tetragonal molybdenum disilicide [I4/mmm] (C11b phase, under uniaxial tensile stress along [001]) was studied in DFT-r2SCAN (remark: past the first instability in r2SCAN), where its volume change at 10% tensile strain equals 6.6 %, its volume change at 12.5% tensile strain equals 8.2 %, its volume change at 15% tensile strain equals 9.9 %, its volume change at 17.5% tensile strain equals 11.7 %, its volume change at 20% tensile strain equals 13.5 % and its volume change at 22.5% tensile strain equals 15.4 %.
the gas-phase reaction Al(N(CH3)2)Cl2 → Al(N(CH3)2)Cl + Cl was studied in a collision-limit estimate on CCSD(T)//PBE0-D3(BJ) with Lindemann falloff (remark: not checked against measurements), where its log10 of the upper-bound first-order rate constant (s⁻¹) at 300 °C under 100 Pa of N$_2$ equals -27.6.
Within RPBE ΔSCF on r2SCAN+rVV10 geometries, a Si atom (bonded to O and 3 C) of intact adsorbed SiMe3(OH) on adsorbate-free Ru(0001) (adsorbed at a surface density of 0.99 × 10¹⁴ per cm²) (remark: not checked against measurements; the hole is probably overscreened in this small cell) is found to have a core-level Si 2p3/2 binding-energy shift (relative to Si bonded to O and 3 C in gaseous SiMe3(OH), after adding the adsorbate-free surface's work function) of -0.32 eV.
Within ωB97M-V//ωB97X-D3(BJ), the gas-phase dissociation BCl2(acac)⁺ → BCl2⁺ + acac (acac: acetylacetonato) (remark: not checked against measurements) is found to have an E$_{diss}$ at 0 K of 3.77 eV.
The reaction MoO2Br* + H2 → MoHOBr(OH)* on a-SiO$_2$ (4.1 OH/nm²) bearing O-MoO$_2$Br* from O-H* + MoO$_2$Br$_2$ → O-MoO$_2$Br* + HBr (1.45 nm² surface unit cell) was studied in r2SCAN+rVV10 (remark: one patch of a glass that a learned potential made; the slab has a lower form), where its H–O separation at the saddle point for the bond that forms equals 1.25 Å, its Mo–H separation at the saddle point for the bond that forms equals 1.86 Å, its transition-state distance of the cleaved H-H bond equals 1.08 Å and its lower bound on the imaginary frequency along the reaction coordinate at the transition state equals 1530 cm^-1.
Substitutional Sb on the Zr site in monoclinic zirconium dioxide [P2$_1$/c] (charge state +1, free-carrier scattering neglected, defect concentration 1×10²⁰ cm⁻³, lattice parameters a < b < c) was studied in r2SCAN + T-matrix and Boltzmann transport (remark: this method missed its lab check on dopants that give free carriers; the defect's scattering is probably a little low; the host's anharmonic force constants fit less well than usual), where its a-axis phonon thermal conductivity at room temperature equals 8.65 W/(m K), its b-axis lattice thermal conductivity κ$_{lat}$ at room temperature equals 10.1 W/(m K) and its lattice thermal conductivity κ$_L$ along c* at room temperature equals 7.84 W/(m K).
The reaction Hf(NMe2)4 → Hf(NMe2)3* + NMe2* (Hf(NMe2)4 = tetrakis(dimethylamido)hafnium) at a full inhibitor layer of butylphosphonic acid (bound by BuPO3H2 → PC4H10O3* + ½ H2; 5.4 per nm²), less one molecule per cell, on clean copper (111) surface (1.48 nm² surface unit cell) was studied in optB88-vdW//r2SCAN+rVV10 (remark: not checked against measurements; a surface atom is drawn up, over an unknown barrier; from a constrained structure, not a true saddle; the inhibitors move aside, over an unknown barrier; the reference layer relaxed to a lower form), where its E$_{TS}$ relative to the separated reactants equals 2.51 eV and its activation barrier relative to the adsorbed state equals 3.25 eV.
the reaction SiH2OCH(CH2N(CH3)2)(CH3)* → dmap* + SiH2* on Ni(111) (dmap: 1-dimethylamino-2-propoxide) was studied in optB88-vdW//rev-vdW-DF2 (remark: not checked against measurements), where its ΔE$_r$ (each adsorbed species calculated separately) equals 0.12 eV.
The reaction HfCpCl3 → C5H4Cl3Hf* + H* (by C-H scission; HfCpCl3 = trichloro(cyclopentadienyl)hafnium) at a full inhibitor layer of acetic acid (bound by AcOH → C2H3O2* + ½ H2; 7.4 per nm²), less one molecule per cell, on clean tungsten (110) surface (A = 1.48 nm², P = 10 Pa) was studied in transition-state theory on rev-vdW-DF2//r2SCAN+rVV10 (remark: not checked against measurements; from a constrained structure, not a true saddle; the final products' energy is unknown; with estimated vibrations), where its log₁₀ of the net reaction rate per surface site (s⁻¹) at 150 °C, side reactions ignored equals -44.2, its log₁₀ of the net reaction rate per surface site (s⁻¹) at 250 °C, side reactions ignored equals -36.1 and its log₁₀ of the net reaction rate per surface site (s⁻¹) at 350 °C, side reactions ignored equals -30.6.
Within transition-state theory on r2SCAN+rVV10, the reaction CoCp2 → Co(C5H5)* + C5H5* (CoCp2 = bis(cyclopentadienyl)cobalt) at a full inhibitor layer of aniline (bound by aniline → C6H6N* + ½ H2; 2.0 per nm²), less one molecule per cell, on bare Co(0001) (1.47 nm² cell, gas at 10 Pa) (remark: not checked against measurements; from a constrained structure, not a true saddle; with estimated vibrations) is found to have an Arrhenius activation energy for reaction from the adsorbed state (250 °C) of 0.23 eV, a base-10 logarithm of the Arrhenius A factor for reaction from the adsorbed precursor state in s⁻¹ at 250 °C of 11.2, a log10 of the surface reaction rate constant relative to the adsorbed state, k in s⁻¹, T = 250 °C of 9.0, a log10 of the backward rate constant (s⁻¹) at 250 °C of -3.7 and a log10 of the reactive sticking probability at 250 °C of 0.0.
Within ωB97M-V/SMD//B3LYP-D4, the first transition state in the aqueous cleavage of the Si-N bond of Si(NH2)3-N(SiH3)2 (a cluster model of silicon nitride) by H3PO4 with H3O⁺ (3 further explicit waters, etchant at 1 mol/L, its parts already together, associative path; at this point: Si-O forms) is found to have a Si–N(leaving group) Wiberg bond index of 0.86, an intrinsic atomic orbital (IAO) charge on the Si center of 1.76 e, a leaving-nitrogen IAO charge of -1.32 e and a WBI of the forming Si–O bond of 0.06.
Within B2GP-PLYP-D3(BJ)//ωB97X-D3(BJ), the loss of PF$_3$ from RhH(PF$_3$) to give RhH in the gas phase (remark: not checked against measurements) is found to have an energy required to break the bond at T = 0 K of 2.35 eV.
HCN(ads) → CN(ads) + H(ads) on CoSi$_2$(110) with mixed Co/Si termination was studied in r2SCAN+rVV10//rev-vdW-DF2 (remark: not checked against measurements), where its ΔE$_r$ (each adsorbed species calculated separately) equals 0.22 eV.
Within DFT-HSE06, substitutional Al on the Ga site complexed with an O interstitial in β-gallium(III) oxide (charge -1, spin 1/2, on the Ga site with 6 O at a mean 2.00 Å, about C1 symmetry, nucleus: Al with 6 O at 1.81 to 2.02 Å, part of the defect, 3.47 Å from the atom with the most spin) (remark: this charge is never the stable one; the isotropic part lacks core polarization) is found to have a ²⁷Al principal hyperfine constant A$_{ii}$ (smallest in magnitude) of -0.75 MHz, an intermediate-magnitude principal value of the ²⁷Al hyperfine tensor of -3.45 MHz and an aluminum-27 A-tensor principal value with the largest magnitude of -3.84 MHz.
Within DFT-PBEsol, ZB AlN containing 25% magnesium and 25% hafnium (cation basis) (zero stress, one Al$_{24}$Mg$_{12}$Hf$_{12}$N$_{48}$ special quasirandom structure (SQS)) (remark: not checked against measurements) is found to have an a-axis lattice constant of 4.594 Å.
a 5-layer stack of MoS2 in AbA BcB CbC BaB AcA stacking (site letters run upward through the stack, cations lowercase and anions uppercase) was studied in rev-vdW-DF2 with spin-orbit coupling (remark: not checked against measurements), where its change in average atomic-site electrostatic potential from layer 1 to layer 2 (numbered from the bottom up) equals -52.9 mV, its change in average atomic-site electrostatic potential from layer 2 to layer 3 (numbered from the bottom up) equals -1.2 mV, its change in average atomic-site electrostatic potential from layer 3 to layer 4 (numbered from the bottom up) equals -61.6 mV and its change in average atomic-site electrostatic potential from layer 4 to layer 5 (numbered from the bottom up) equals -71.1 mV.
The recoil ejection of N from the surface of bare TiN(100) (kick 50° from the outward normal at a random open azimuth to the N atom, which has 5 N-Ti bonds to the surface and is outermost, 0.71 nm² cell at 0 K, one trajectory after a recoil of 12.61 eV) was studied in r2SCAN molecular dynamics, where its instantaneous E$_k$ of N in the surface-normal direction at 68.26 fs equals 0.61 eV.
Within DFT-PBEsol, wurtzite Al0.67Sc0.33N with Zn on 8.33% of the cation sites and Ti on 8.33% of the cation sites (stress-free, one quasi-random Al24Sc16Ti4Zn4N48 cell, single domain) (remark: not checked against measurements; functionals disagree widely) is found to have an e$_{33}$ of 3.55 C m⁻².
the gas-phase dissociative ionization e⁻ + AlMe2(GeH3) → AlMe(GeH3)⁺ + CH3 + 2 e⁻ was studied in ωB97M-V//ωB97X-D3(BJ) (remark: not checked against measurements), where its reaction threshold energy from thermochemistry at 0 K equals 9.64 eV.
layered hexagonal (held flat) AlN with Sc on 50% of the cation sites, with the dopants confined to every second basal plane (stress-free, Al24Sc24N48 cell) was studied in r2SCAN+rVV10, where its a-axis lattice constant equals 3.520 Å and its unit-cell dimension along the c axis equals 4.342 Å.
Within DFT-HSE06, the cross-layer V_Se–N_Se complex in freestanding single-layer 2H-WSe$_2$ (remark: not checked against measurements) is found to have a formation enthalpy of the neutral defect with respect to N$_2$(g) and Se(s) of 3.76 eV.
a single gas-phase pair of neutral Fe and Bi atoms (unrestricted formalism, lowest electronic state obtained) was studied in scalar-relativistic r2SCAN, where its ⟨S²⟩ value at R = 1.4 Å equals 3.90, its ⟨S²⟩ value at R = 1.5 Å equals 3.89, its ⟨S²⟩ value at R = 1.6 Å equals 1.14, its ⟨S²⟩ value at R = 1.8 Å equals 1.45, its ⟨S²⟩ value at R = 2 Å equals 8.85 and its ⟨S²⟩ value at R = 2.2 Å equals 8.86.
Within rev-vdW-DF2, the reaction PF2* → PF* + F* on Si-terminated MnP-type RhSi(011) (axes b < a < c) (remark: this method missed its lab check) is found to have a transition-state energy relative to the adsorbed reactant of 0.27 eV.
tetragonal lanthanum platinum borocarbide [I4/mmm] (cell and coordinates from the r²SCAN meta-GGA) was studied in LAK, where its a-axis ρ₀λ figure of merit in the constant-mean-free-path approximation equals 14.1 ×10⁻¹⁶ Ω m², its ρλ along the c axis at constant λ equals 11.2 ×10⁻¹⁶ Ω m² and its ρ$_{0λ}$ from the directionally averaged conductivity in the constant-mean-free-path approximation equals 13.0 ×10⁻¹⁶ Ω m².